First-principles data

Crystal & Symmetry & System & Functional & net magnetization [μ_B/atom] & observed \\
\hline
C18H19Br2FeN6O3S2 & Cc & - & optPBE-vdW & 0.02 & - \\
Pt$_{5}$Co & C2/m & under 16 GPa & DFT-HSE06 & 0.59 & - \\
RbKMoCl4Br2 & C2 & +1.2% uniaxial strain along [001] & HISS & 0.22 & - \\
VHf$_{2}$TiO$_{8}$ & C222 & -1% (100) biaxial strain & DFT-HSE06 & 0.08 & - \\
plutonium trifluoride & P6$_{3}$/mmc & under uniaxial strain of +2.4% in the [11$\bar{2}$0] direction & mBEEF & 1.25 & - \\
MoPbF$_{6}$ & P312 & under uniaxial strain of +1.5% in the [0001] direction & DFT-r2SCAN & 0.25 & - \\
PbFe$_{5}$ & P4/mmm & - & LDA (VWN) & 2.11 & - \\
RbCrSe2 & R-3m & - & DFT (LDA) & 0.75 & - \\
Nb5Fe & P4/mmm & - & TASK & 0.09 & - \\
VZr$_{2}$SSe$_{5}$ & P3m1 & - & MS2 & 0.12 & - \\
Zn$_{2}$Ni$_{9}$Fe & P4/mmm & under 5 GPa & DFT-r2SCAN & 0.64 & - \\
RuLaBa$_{2}$O$_{6}$ & R$\bar{3}$ & under uniaxial strain of +3% in the [0001] direction & mBJ & 0.30 & - \\
C16H24Cl4CuN2 & C2 & - & DFT (LDA) & 0.02 & - \\
MnMg$_{3}$O$_{4}$ & Pmmm & - & HISS & 0.00 & - \\
VW$_{3}$S$_{7}$Te & P3m1 & alternating spin-up and spin-down (10$\bar{1}$0) planes & rev-vdW-DF2 & 0.00 & - \\
Pt$_{2}$VTaSe$_{8}$ & P$\bar{1}$ & - & DFT-HSE06 & 0.17 & - \\
InCu$_{2}$AuCo$_{2}$ & P3m1 & under 4 GPa & DFT-PBEsol & 0.34 & - \\
CrTlF$_{6}$ & R$\bar{3}$ & +0.75% (0001) biaxial strain & DFT-HSE06 & 0.38 & - \\
ZnAgCr$_{4}$O$_{8}$ & F$\bar{4}$3m & - & r²SCAN+rVV10 & 0.79 & - \\
Na3NiO2 & P42/mnm & - & mBEEF & 0.17 & - \\
PdPt$_{2}$Fe & Pmmm & at the lattice parameters of FePt$_{2}$Ni & HISS & 1.14 & - \\
Pt$_{2}$VS$_{2}$Se$_{4}$ & P$\bar{3}$m1 & ferromagnetically ordered & DFT (LDA) & 0.15 & - \\
Mn2RuAuSb2 & P-4m2 & +1% uniaxial strain along [110] & PBEsol+SOC & 1.18 & - \\
diiron boride & I4/mcm & +2.4% biaxial strain in (001), no Poisson relaxation & DFT-PBEsol & 1.20 & unstrained Fe2B (Al2Cu type, I4/mcm): saturation moment per atom 1.28 μB (bulk magnetic measurements) \\